First-principles data

Calculations on Ag7Fe (I4/mmm, tetragonal) with PBEsol+DMFT yield a maximum dynamically screened moment of a d shell in the paramagnetic state of 2.830 Bohr magnetons and a maximum short-time (τ = 0) d-shell moment of 2.888 Bohr magnetons.

With PBEsol, we obtain for Al3In3P2As4 (P3m1, trigonal) (+1.5% (0001) biaxial strain, out-of-plane dimension fixed) a hole effective mass (harmonic mean over directions) of 0.121 mₑ, a strain-induced change in total energy of 5.288 meV/atom and an average in-plane stress (tensile positive) of 2.253 GPa.

With r²SCAN, we obtain for Ba2LaRuO6 (R-3) a magnetization M of 0.30 μ_B/atom.

With r²SCAN, we obtain for GeSn6C (R3m) (at 8 GPa) a ΔV/V of -12.55 %.

Calculations on Pt7Al (Fm-3m) with EAM (force field) yield a V/N of 15.0 Å³/atom.

Calculations on TiZrWSe6 (Cm, monoclinic) with r2SCAN+rVV10 yield a V/N of 22.5 Å³/atom.

Calculations on 2H-NbSe2 (P63/mmc) with rVV10 (remark: doubtful: a label or description may not fit the structure that was computed) yield an E_f of -0.79 eV/atom.

With PBEsol, we obtain for CaLaIrZn (Amm2) (-2.25% uniaxial strain along [001], other dimensions held) a calculated E_gap of 0.00 eV.

With r²SCAN, we obtain for Sn2NiCoCa (I-4m2, tetragonal) a lowest Γ-point phonon frequency excluding acoustic modes (imaginary reported as negative) of 57.04 cm-1.

With optB88-vdW+U, we obtain for LaPt2Zn2 (P4/mmm) a calculated E_gap of 0.00 eV.

With TASK, we obtain for YGaN2 (P-3m1) an onset of the high-absorption region (α ≥ 10/μm) of 2.571 eV, a spectral reflectance at 589 nm of 24.97 %, a refractive index at a wavelength of 589 nm of 2.976, a k (589 nm) of 0.235, a refractive index at a wavelength of 193 nm of 2.520 and a k (193 nm) of 1.406.

With HSE06, we obtain for Y4Rh2Co2BC (I4/mmm) (-0.5% uniaxial strain along [001]) (remark: doubtful) a V/N of 17.9 Å³/atom.